| Formula | Space group | System | Theory | Calculated direct gap Eg,dir [eV] |
|---|---|---|---|---|
| orthorhombic MgSO4 | Cmcm | uniaxially strained by -0.75% along [010] | PBE0@PBE | 8.801 |
| Sn2CO2 | - | 2D sheet, under an in-plane biaxial strain of +6% | PBE | 0.793 |